{"formula": "InGaZnO4 (amorphous)", "case": "O atom (bonded to 2 In, 1 Ga and 1 Zn; 3.12 Å from the defect) at an O vacancy holding two H (charge +2; as one H on metal and a hydroxyl; the missing O was bonded to 1 Ga and 3 Zn; nearest metals Zn at 1.8 Å, Zn at 1.9 Å, Zn at 2.7 Å, Ga at 3.1 Å and In at 3.4 Å)", "xc": "LAK on r²SCAN geometries", "remark": "such values missed their lab check; a learned potential made the glass", "¹⁷O C_Q [MHz]": -2.80}
{"formula": "amorphous multicomponent oxide with In, Ga and Zn cations in a mole ratio of 2:1:1", "case": "O atom (bonded to 3 In and 1 Ga; 2.81 Å from the defect) at an O vacancy holding one H (charge -1; as H on metal; the missing O was bonded to 2 In and 2 Zn; nearest metals Zn at 1.5 Å, In at 2.1 Å, In at 2.2 Å, Zn at 2.4 Å and In at 3.4 Å)", "xc": "r2SCAN meta-GGA", "remark": "such values missed their lab check; a learned potential made the glass; it may ionize in a larger cell; metals trap two of the electrons, and in HSE06 such forms are almost never as stable as charge +1", "¹⁷O C_Q [MHz]": -3.69, "η (EFG)": 0.47}
{"formula": "amorphous In-Ga-Zn oxide (In:Ga:Zn = 3:1:1)", "case": "O atom (bonded to 2 In and 1 Ga; 3.00 Å from the defect) at an O vacancy holding one H (charge -1; as H on metal; the missing O was bonded to 3 In; nearest metals In at 1.8 Å, In at 1.9 Å, In at 2.1 Å, Ga at 3.5 Å and In at 3.7 Å)", "xc": "LAK on r²SCAN geometries", "remark": "such values missed their lab check; a learned potential made the glass; it may ionize in a larger cell; metals trap two of the electrons, and in HSE06 such forms are almost never as stable as charge +1", "¹⁷O C_Q [MHz]": 5.00}
{"formula": "amorphous multicomponent oxide with In, Ga and Zn cations in a mole ratio of 2:2:1", "case": "O atom (bonded to 3 In; 3.49 Å from the defect) at interstitial H (charge -1; as a hydroxyl; nearest metals In at 2.5 Å, Zn at 2.5 Å, In at 2.9 Å, Zn at 3.0 Å and In at 3.2 Å)", "xc": "r2SCAN meta-GGA", "remark": "such values missed their lab check; a learned potential made the glass; metals trap two of the electrons, and in HSE06 such forms are almost never as stable as charge +1; includes a lasting rearrangement of the glass", "¹⁷O C_Q [MHz]": 5.50, "η (EFG)": 0.11}
{"formula": "amorphous multicomponent oxide with In, Ga and Zn cations in a mole ratio of 1:2:1", "case": "O atom (bonded to 3 In and 1 Ga; 2.78 Å from the defect) at an O vacancy holding two H (charge +2; as one H on metal and a hydroxyl; the missing O was bonded to 2 In, 1 Ga and 1 Zn; nearest metals Zn at 2.0 Å, Ga at 2.1 Å, In at 2.5 Å, In at 2.9 Å and Ga at 3.2 Å)", "xc": "LAK on r²SCAN geometries", "remark": "such values missed their lab check; a learned potential made the glass", "¹⁷O C_Q [MHz]": 1.77}
{"formula": "amorphous multicomponent oxide with In, Ga and Zn cations in a mole ratio of 3:1:2", "case": "O atom (bonded to 1 Ga and 2 Zn; 3.28 Å from the defect) at an O vacancy (charge +2; the missing O was bonded to 1 In and 2 Zn; nearest metals Zn at 2.2 Å, In at 2.6 Å, Zn at 2.9 Å, Zn at 3.2 Å and In at 3.2 Å)", "xc": "LAK on r²SCAN geometries", "remark": "such values missed their lab check; a learned potential made the glass", "¹⁷O C_Q [MHz]": -4.68}
{"formula": "a-Ga-Zn-O (cation ratio Ga:Zn = 5:1)", "case": "O atom (bonded to 2 Ga and 1 Zn; 3.86 Å from the defect) at an O vacancy (charge +2; the missing O was bonded to 2 Ga and 2 Zn; nearest metals Ga at 2.2 Å, Ga at 2.4 Å, Zn at 2.5 Å, Zn at 2.7 Å and Ga at 3.0 Å)", "xc": "LAK on r²SCAN geometries", "remark": "such values missed their lab check; a learned potential made the glass; includes a lasting rearrangement of the glass; the sign means little, as η is near 1", "¹⁷O C_Q [MHz]": 4.52}
{"formula": "a-In-Ga-O (cation ratio In:Ga = 1:1)", "case": "O atom (neighbours In at 2.09 Å (which has 6 O), In at 2.11 Å (6 O), In at 2.24 Å (5 O), In at 2.26 Å (6 O); 3.19 Å from the defect) at an O vacancy (charge +2; the missing O was bonded to 1 In and 2 Ga; nearest metals Ga at 1.9 Å, In at 2.5 Å, Ga at 2.7 Å, In at 3.4 Å and Ga at 3.5 Å)", "xc": "r2SCAN meta-GGA", "remark": "such values missed their lab check; a learned potential made the glass; includes a lasting rearrangement of the glass; the sign means little, as η is near 1", "¹⁷O C_Q [MHz]": 2.96, "η (EFG)": 0.94}
{"formula": "a-In-Ga-O (cation ratio In:Ga = 1:2)", "case": "O atom (bonded to 2 In and 1 Ga at 1.94 to 2.13 Å), no defects, quench #1", "xc": "LAK on r²SCAN geometries", "remark": "such values missed their lab check; a learned potential made the glass", "¹⁷O C_Q [MHz]": 4.77}
{"formula": "a-In-Zn-O (cation ratio In:Zn = 1:3)", "case": "O atom (bonded to 1 In and 3 Zn; 3.42 Å from the defect) at interstitial H (charge -1; as a hydroxyl; nearest metals Zn at 2.0 Å, Zn at 2.2 Å, Zn at 2.6 Å, In at 2.6 Å and Zn at 2.7 Å)", "xc": "HSE06 on r²SCAN geometries", "remark": "such values missed their lab check; a learned potential made the glass; it may ionize in a larger cell; metals trap two of the electrons, and in HSE06 such forms are almost never as stable as charge +1", "¹⁷O C_Q [MHz]": 3.50}
{"formula": "a-Ga-Zn-O (cation ratio Ga:Zn = 1:2)", "case": "O atom (bonded to 1 Ga and 3 Zn; 3.27 Å from the defect) at an O vacancy (charge 0; the missing O was bonded to 4 Zn; nearest metals Zn at 1.5 Å, Zn at 1.5 Å, Zn at 1.8 Å, Ga at 2.9 Å and Zn at 3.0 Å)", "xc": "LAK on r²SCAN geometries", "remark": "such values missed their lab check; a learned potential made the glass; the sign means little, as η is near 1", "¹⁷O C_Q [MHz]": 3.10}
{"formula": "amorphous multicomponent oxide with In, Ga and Zn cations in a mole ratio of 1:3:2", "case": "O atom (bonded to 3 Ga at 1.84 to 1.94 Å), no defects, quench #3", "xc": "r2SCAN meta-GGA", "remark": "such values missed their lab check; a learned potential made the glass", "¹⁷O C_Q [MHz]": 4.37, "η (EFG)": 0.64}
{"formula": "a-In-Zn-O (cation ratio In:Zn = 1:1)", "case": "O atom (bonded to 2 In and 2 Zn at 1.98 to 2.38 Å), no defects, quench #3", "xc": "HSE06 on r²SCAN geometries", "remark": "such values missed their lab check; a learned potential made the glass", "¹⁷O C_Q [MHz]": 1.68}
{"formula": "amorphous multicomponent oxide with In, Ga and Zn cations in a mole ratio of 5:1:3", "case": "O atom (bonded to 2 Ga and 1 Zn at 1.82 to 2.01 Å), no defects, quench #3", "xc": "LAK on r²SCAN geometries", "remark": "such values missed their lab check; a learned potential made the glass", "¹⁷O C_Q [MHz]": 4.10}
{"formula": "amorphous In-Ga-Zn oxide (In:Ga:Zn = 4:1:1)", "case": "O atom (bonded to 3 In and 1 Zn at 1.95 to 2.26 Å), defect-free, quenched sample 3", "xc": "r²SCAN with semicore states", "remark": "such values missed their lab check; a learned potential made the glass", "¹⁷O C_Q [MHz]": -1.94}
{"formula": "amorphous In-Ga-Zn oxide (In:Ga:Zn = 5:1:6)", "case": "O atom (bonded to 2 In and 1 Zn; to 2 In and 2 Zn without the defect; 3.58 Å from the defect) at interstitial H (charge -1; as a hydroxyl; nearest metals In at 2.5 Å, In at 2.6 Å, Zn at 2.6 Å, Zn at 2.7 Å and In at 2.9 Å)", "xc": "LAK on r²SCAN geometries", "remark": "such values missed their lab check; a learned potential made the glass; it may ionize in a larger cell; metals trap two of the electrons, and in HSE06 such forms are almost never as stable as charge +1; includes a lasting rearrangement of the glass; the sign means little, as η is near 1", "¹⁷O C_Q [MHz]": -3.09}
{"formula": "amorphous multicomponent oxide with In, Ga and Zn cations in a mole ratio of 1:1:4", "case": "O atom (bonded to 1 In, 1 Ga and 2 Zn at 1.81 to 2.59 Å), no defects, quench #2", "xc": "LAK on r²SCAN geometries", "remark": "such values missed their lab check; a learned potential made the glass", "¹⁷O C_Q [MHz]": 2.02}
{"formula": "amorphous In-Ga-Zn oxide (In:Ga:Zn = 1:4:1)", "case": "O atom (bonded to 2 Ga and 1 Zn; 3.34 Å from the defect) at interstitial H (charge +1; as a hydroxyl; nearest metals Ga at 2.5 Å, Zn at 2.5 Å, In at 3.0 Å, Ga at 3.4 Å and In at 3.4 Å)", "xc": "LAK on r²SCAN geometries", "remark": "such values missed their lab check; a learned potential made the glass; the sign means little, as η is near 1", "¹⁷O C_Q [MHz]": -4.16}
{"formula": "amorphous multicomponent oxide with In, Ga and Zn cations in a mole ratio of 2:1:3", "case": "O atom (bonded to 1 In, 1 Ga and 2 Zn; to 2 In and 2 Zn without the defect; 2.76 Å from the defect) at an O vacancy holding one H (charge -1; as H on metal; the missing O was bonded to 1 In and 2 Zn; nearest metals Zn at 1.9 Å, Zn at 2.2 Å, In at 2.4 Å, In at 2.8 Å and Zn at 3.1 Å)", "xc": "r2SCAN meta-GGA", "remark": "such values missed their lab check; a learned potential made the glass; it may ionize in a larger cell; metals trap two of the electrons, and in HSE06 such forms are almost never as stable as charge +1", "¹⁷O C_Q [MHz]": -2.46, "η (EFG)": 0.36}
{"formula": "a-In-Zn-O (cation ratio In:Zn = 5:1)", "case": "O atom (bonded to 4 In at 2.13 to 2.25 Å), no defects, quench #1", "xc": "r²SCAN with semicore states", "remark": "such values missed their lab check; a learned potential made the glass", "¹⁷O C_Q [MHz]": -1.34}
{"formula": "a-Ga-Zn-O (cation ratio Ga:Zn = 2:1)", "case": "O atom (bonded to 2 Ga and 1 Zn; 2.49 Å from the defect) at an O vacancy holding two H (charge 0; as two H on metals; the missing O was bonded to 3 Ga; nearest metals Ga at 1.9 Å, Ga at 2.0 Å, Ga at 2.4 Å, Ga at 3.3 Å and Ga at 3.4 Å)", "xc": "HSE06 on r²SCAN geometries", "remark": "such values missed their lab check; a learned potential made the glass", "¹⁷O C_Q [MHz]": 5.98}
{"formula": "amorphous multicomponent oxide with In, Ga and Zn cations in a mole ratio of 1:1:2", "case": "O atom (bonded to 2 Ga and 1 Zn at 1.79 to 1.94 Å), no defects, quench #6", "xc": "LAK on r²SCAN geometries", "remark": "such values missed their lab check; a learned potential made the glass", "¹⁷O C_Q [MHz]": 4.99}
{"formula": "a-In-Ga-O (cation ratio In:Ga = 2:1)", "case": "O atom (bonded to 4 In and 1 Ga; 3.07 Å from the defect) at an O vacancy (charge 0; the missing O was bonded to 4 In; nearest metals In at 1.9 Å, In at 2.1 Å, In at 2.2 Å, In at 2.6 Å and In at 3.6 Å)", "xc": "r2SCAN meta-GGA", "remark": "such values missed their lab check; a learned potential made the glass; it may ionize in a larger cell", "¹⁷O C_Q [MHz]": 0.82, "η (EFG)": 0.18}
{"formula": "amorphous In-Ga-Zn oxide (In:Ga:Zn = 2:3:1)", "case": "O atom (bonded to 2 In and 1 Ga; 3.43 Å from the defect) at interstitial H (charge -1; as a hydroxyl; nearest metals Zn at 2.5 Å, Ga at 2.6 Å, In at 2.8 Å, In at 2.9 Å and In at 3.0 Å)", "xc": "LAK on r²SCAN geometries", "remark": "such values missed their lab check; a learned potential made the glass; metals trap two of the electrons, and in HSE06 such forms are almost never as stable as charge +1; includes a lasting rearrangement of the glass", "¹⁷O C_Q [MHz]": 4.54}
{"formula": "amorphous multicomponent oxide with In, Ga and Zn cations in a mole ratio of 4:2:3", "case": "O atom (bonded to 2 In and 2 Zn; 2.51 Å from the defect) at interstitial H (charge +1; as a hydroxyl; nearest metals Ga at 2.4 Å, Zn at 2.5 Å, In at 2.5 Å, Zn at 2.7 Å and In at 2.7 Å)", "xc": "r2SCAN meta-GGA", "remark": "such values missed their lab check; a learned potential made the glass", "¹⁷O C_Q [MHz]": -1.49, "η (EFG)": 0.75}
{"formula": "a-In-Zn-O (cation ratio In:Zn = 1:5)", "case": "O atom (bonded to 4 Zn at 1.92 to 2.06 Å) (the higher in coupling of 2 such), no defects, quench #1", "xc": "HSE06 on r²SCAN geometries", "remark": "such values missed their lab check; a learned potential made the glass", "¹⁷O C_Q [MHz]": 1.53}
{"formula": "a-In-Zn-O (cation ratio In:Zn = 2:1)", "case": "O atom (bonded to 4 In; 2.48 Å from the defect) at an O vacancy holding one H (charge -1; as H on metal; the missing O was bonded to 3 In; nearest metals In at 2.0 Å, In at 2.0 Å, In at 2.2 Å, In at 3.3 Å and In at 3.8 Å)", "xc": "LAK on r²SCAN geometries", "remark": "such values missed their lab check; a learned potential made the glass; the structure isn't a minimum in HSE06; it may ionize in a larger cell; metals trap two of the electrons, and in HSE06 such forms are almost never as stable as charge +1; includes a lasting rearrangement of the glass", "¹⁷O C_Q [MHz]": 4.44}
{"formula": "amorphous Ga2O3", "case": "O atom (bonded to 3 Ga; 3.14 Å from the defect) at an O vacancy holding one H (charge -1; as H on metal; the missing O was bonded to 3 Ga; nearest metals Ga at 1.7 Å, Ga at 1.9 Å, Ga at 2.3 Å, Ga at 3.4 Å and Ga at 3.6 Å)", "xc": "r2SCAN meta-GGA", "remark": "such values missed their lab check; a learned potential made the glass; metals trap two of the electrons, and in HSE06 such forms are almost never as stable as charge +1", "¹⁷O C_Q [MHz]": 5.76, "η (EFG)": 0.50}
{"formula": "amorphous In-Zn oxide (In:Zn = 1:2)", "case": "O atom (bonded to 2 In and 2 Zn; 1.49 Å from the defect) at interstitial H (charge +1; as a hydroxyl; nearest metals Zn at 2.4 Å, Zn at 2.6 Å, Zn at 2.6 Å, Zn at 2.6 Å and Zn at 2.7 Å)", "xc": "HSE06 on r²SCAN geometries", "remark": "such values missed their lab check; a learned potential made the glass; the structure isn't a minimum in HSE06", "¹⁷O C_Q [MHz]": 4.49}
{"formula": "amorphous multicomponent oxide with In, Ga and Zn cations in a mole ratio of 1:3:6", "case": "O atom (bonded to 1 Ga and 3 Zn; 3.90 Å from the defect) at an O vacancy (charge +2; the missing O was bonded to 1 In and 2 Zn; nearest metals In at 2.1 Å, Zn at 2.3 Å, Zn at 3.0 Å, Ga at 3.3 Å and Zn at 3.4 Å)", "xc": "r2SCAN meta-GGA", "remark": "such values missed their lab check; a learned potential made the glass", "¹⁷O C_Q [MHz]": -3.49, "η (EFG)": 0.34}